[HSE06] RaSr3Br8 [I4/mmm]: computed minimum direct band gap = 5.32 eV, bandgap calculated with spin–orbit coupling (SOC) = 5.30 eV, computed spin-orbit-corrected direct band-gap energy = 5.30 eV
[HSE06] magnesium indium fluoride (MgInF3) [Pm-3m]: computed minimum direct band gap = 4.07 eV, bandgap calculated with spin–orbit coupling (SOC) = 3.68 eV
[HSE06] ordered GeSe1.5S0.5 [Cm]: computed minimum direct band gap = 2.21 eV, bandgap calculated with spin–orbit coupling (SOC) = 2.08 eV
[HSE06] TiMoTe3F [P3m1]: computed minimum direct band gap = 1.47 eV, bandgap calculated with spin–orbit coupling (SOC) = 0.71 eV
[HSE06] barium platinum oxide (Ba4Pt3O9) [P1]: computed minimum direct band gap = 3.49 eV, bandgap calculated with spin–orbit coupling (SOC) = 3.28 eV, computed spin-orbit-corrected direct band-gap energy = 3.34 eV
[HSE06] CaAs2O6 [P-31m]: computed minimum direct band gap = 6.02 eV, bandgap calculated with spin–orbit coupling (SOC) = 5.71 eV
[HSE06] sodium lithium magnesium silicide (NaLiMgSi) [F-43m]: computed minimum direct band gap = 1.83 eV, bandgap calculated with spin–orbit coupling (SOC) = 0.40 eV
[HSE06] sodium calcium neptunium oxide (NaCa2NpO6) [R3]: computed minimum direct band gap = 3.29 eV, bandgap calculated with spin–orbit coupling (SOC) = 2.89 eV, computed spin-orbit-corrected direct band-gap energy = 2.90 eV